DFT results

At the PET-OMat-S (machine-learned potential) level, TaNb3Ru5Co in Cm, No. 8 shows a V/N of 15.4 Å3/atom.

At the r²SCAN+rVV10 level, an oxygen substitutional on nitrogen (next to 1 Cr) in LaZr2CrN4 in P21/m, No. 11 (substituted fraction x = 1/16) (remark: doubtful: it includes the strain energy of another functional's geometry) shows an energy of substitution of -1.89 eV.

According to PET-OMat-S (machine-learned potential), the (100) surface plane of CaPd2InGa in P4/nmm, No. 129 (8.7 Å thick) has a surface energy per unit area of 0.79 J/m².

At the r²SCAN+rVV10 level, the (010) surface plane of AgNi2GaF8 in Cmmm, No. 65 (10.1 Å thick) shows a conduction band minimum below the vacuum level of 4.78 eV.

According to DFT-HSE06, the (100) surface plane of Pt4NiCu5 in C2/m, No. 12 (13.0 Å thick) (remark: doubtful: it includes the strain energy of another functional's geometry) has a surface energy per unit area of 1.70 J/m².

According to DFT (LDA), the (001) surface of ZrCoSi in Pnma (17.6 Å film) (remark: doubtful: it includes the strain energy of another functional's geometry) has a surface energy per unit area of 2.86 J/m².

According to r²SCAN+rVV10, RaAs2O6 in P-31m, No. 162 has a directional harmonic mean hole mass ⟨1/m_h*⟩⁻¹ of 2.086 mₑ.

According to r²SCAN+rVV10, Pb substituting for Se (site 2 of 3) in HfSe3 in P21/m (1 in 24) has an energy of substitution of 0.21 eV.

According to DFT-PBEsol, Ta2Mo5 in R-3m, No. 166 has a lowest ω_opt(Γ) (< 0 if imaginary) of 146.3 cm⁻¹.

At the DFT-PBEsol level, Zr2Si in I4/mcm, No. 140 shows a density of electronic states g(E) within roughly 0.4 eV on either side of the Fermi level of 0.606 states/eV per atom.

At the AM05 level, a chlorine substitutional on sulfur in Ag3SbS2Se2 in C2, No. 5 (substituted fraction x = 1/8) shows a computed widest DOS gap near the Fermi level E_F of 0.793 eV and a computed E_gap (HOMO-LUMO) of 0.000 eV.

According to DFT-r2SCAN, a slab cut parallel to the (11-20) plane of SrSn2Ge2 (around 10 Å in thickness, indices relative to the ordered structure's axes, outermost Sn exchanged for In) has an E_vac − E_F of 3.64 eV.

According to HISS+SOC, SrCuInSe3 in P21/m, No. 11 has an electron effective mass of 0.18 mₑ.

According to MS-PBEl, the (10-10) surface plane of ZrNi3Ge2 in P63/mmc, No. 194 (10.3 Å thick) has a density of electronic states g(E) within roughly 0.2 eV on either side of the Fermi level of 0.707 states/eV per atom.

According to PET-OMat-S (machine-learned potential), Cs2Zn2STe2 in C2/m, No. 12 has a compression modulus of 17 GPa.

According to DFT-PBEsol, neutral antisite palladium on the iron sublattice (next to 2 Fe, 4 Ni, 4 Pd and 2 Pt) in Fe3PtPd2Ni2 in Cm, No. 8 (supercell of 32 atoms) has an average nearest-neighbor outward relaxation at the defect site of 0.034 Å and a maximum change in position of a host atom of 0.119 Å.